Simulation summary

We ran rev-vdW-DF2 on a B2 CaHg(110) slab (15.8 Å thin film) and found that its WF is 3.3 eV.
When a cubic CsBH₄(001) slab in F-43m (3.6 Å thin film) is calculated with r²SCAN+D3(BJ), the surface energy per unit area is 0.1 J m⁻².